DFT results

Crystal; Space group; Case; Theory; Remark; Surface energy σ [J/m²]
double perovskite TaAlCa2O6; -; (112)-oriented surface; r2SCAN; -; 1.60
cubic AlN; F-43m; (110)-oriented surface; r2SCAN; -; 2.52
CsCl-type BeCo; -; (210)-oriented surface, treated as non-magnetic; r2SCAN; -; 3.15
orthorhombic CuLa2O4; -; (110)-oriented surface; r²SCAN+U+rVV10; -; 1.31
SnRh2Sc3Cs; I4/mmm; (001)-oriented surface; r2SCAN; -; 0.05
OsIrSbTeSeS; Pca2_1; (010)-oriented surface; r²SCAN+rVV10; -; 1.17
CaSb2O4; P4_2/mbc; (100)-oriented surface; r2SCAN; -; 0.47
TiTl4O4; I-4; (211)-oriented surface; r2SCAN; -; 0.26
GaInCs2F6; R3; (01-12)-oriented surface; r²SCAN+rVV10; perhaps lowered by a distortion; 0.34
Nb6Tc7Al; R-3; (8-3-52) surface; r2SCAN; -; 3.00
NiZnP; F-43m; (111) surface, no spin; r2SCAN; -; 0.97
LaLuB2O6; R-3; (10-17)-oriented surface; r2SCAN; -; 0.97
CoNb5; Cmmm; (110)-oriented surface, treated as non-magnetic; r2SCAN; -; 2.48
GaOsSc2; Fm-3m; (210)-oriented surface; r2SCAN; -; 1.86
Os4Ti3Ge; Im-3m; (310)-oriented surface; r2SCAN; -; 3.18
V16Zn6GdNaO48; P1; (1-10)-oriented surface; r2SCAN; -; 0.68